Simulation summary

When Rb₂AgAuH₆ (space group I4/mmm) is calculated with WC, the hole mass (harmonic mean over directions) is 0.314 m_e, the shear modulus (Hill average) is 11.80 GPa, the Young's modulus (Hill average) is 28.43 GPa, the elastic constant C11 is 31.62 GPa and the elastic constant C12 is 4.14 GPa.
When KAuH₃ (space group I4/mmm) is calculated with DFT (LDA), the hole mass (harmonic mean over directions) is 0.247 m_e.
We ran rev-vdW-DF2 on Ge₂Bi₂S₂Te₃ (space group R3m) and found that its hole mass (harmonic mean over directions) is 0.413 m_e.
When SrSnZr₂O₆ (space group R3) (under 4 GPa pressure) is calculated with DFT-PBEsol, the hole mass (harmonic mean over directions) is 2.559 m_e.
We ran r2SCAN+rVV10 on C8H7ClO2Ru (space group P-1) (at 4 GPa) (remark: doubtful) and found that its hole mass (harmonic mean over directions) is 3.456 m_e.
We ran DFT-r2SCAN on RhBiS (space group P2₁3) (under 3 GPa pressure) and found that its hole mass (harmonic mean over directions) is 0.375 m_e.
We ran optPBE-vdW on BaAl2O4 (space group P6322) (-1.2% biaxial strain in the (0001) plane) (remark: doubtful) and found that its hole mass (harmonic mean over directions) is 2.174 m_e.
We ran HSE06+D3(BJ) on C₂I₄O₂Pt₂ (space group C2/c) ((001) biaxial strain, ε = -1.5%) (remark: doubtful) and found that its hole mass (harmonic mean over directions) is 1.963 m_e.
We ran r2SCAN+rVV10 on C₆H₄Br₂O₂Te (space group Pc) and found that its hole mass (harmonic mean over directions) is 1.867 m_e.
We ran DFT-HSE06 on La2NiGaO6 (space group C2/m) (spins ferromagnetic) and found that its hole mass (harmonic mean over directions) is 0.979 m_e and its largest spin moment on one atom is 0.932 μB.
We ran DFT-PBEsol on Sc₂TiVO₆ (space group R3) (remark: not the ground state; doubtful: the gap is so narrow that the bands may be inverted) and found that its hole mass (harmonic mean over directions) is 2.424 m_e.
We ran DFT-r2SCAN on B3 magnesium selenide (+2.25% [001]/[110] shear strain) and found that its hole mass (harmonic mean over directions) is 0.571 m_e, its energy relative to the unstrained cell is 1.084 meV/atom and its shear stress is 0.588 GPa.